According to rev-vdW-DF2, the transition state for diffusion of H into the Si-terminated hexagonal MoSi2(10-11) surface (1.4 H atoms per nm², between the lowest-energy surface and subsurface (depth ≤ 2.15 Å) sites) has a height of the hydrogen atom over the uppermost atoms of the pristine surface of -0.74 Å, a distance from the hydrogen atom to its nearest molybdenum neighbor of 1.88 Å, a distance from the hydrogen atom to its nearest silicon neighbor of 1.99 Å and a partial charge on H from Bader analysis of -0.31 e.
At the rev-vdW-DF2 level, the transition state of hydrogen in-diffusion at the Si–Ti-terminated TiSi(210) surface (axes b < c < a, 1.0 H atoms/nm², between its most stable site up to 2.15 Å deep and that 2.15 to 4.3 Å deep) shows a height of the hydrogen atom over the uppermost atoms of the pristine surface of -3.03 Å, a distance from the hydrogen atom to its nearest titanium neighbor of 1.71 Å, a distance from the hydrogen atom to its nearest silicon neighbor of 1.74 Å and a partial charge on H from Bader analysis of -0.65 e.
According to rev-vdW-DF2, H_Cu in Cu(110) (site depth 1.2 Å) (H off-centre in the vacancy, vacancy formation energy included) (remark: metastable, as a structure with a displaced host atom lies lower) has a height of the hydrogen atom over the uppermost atoms of the pristine surface of 0.30 Å, an off-center displacement of H of 2.10 Å, a distance from the hydrogen atom to its nearest copper neighbor of 1.74 Å, a partial charge on H from Bader analysis of -0.25 e and a maximum displacement of the host atoms of 0.18 Å.
According to rev-vdW-DF2, H-for-N substitution at one site 0.8 Å below the N-terminated epsilon-TaN(10$\bar{1}$1) surface (H off-centre in the vacancy, vacancy formation energy included) has a height of the hydrogen atom over the uppermost atoms of the pristine surface of 0.48 Å, an off-center displacement of H of 2.36 Å, a distance from the hydrogen atom to its nearest tantalum neighbor of 1.95 Å, a partial charge on H from Bader analysis of -0.51 e and a maximum displacement of the host atoms of 0.14 Å.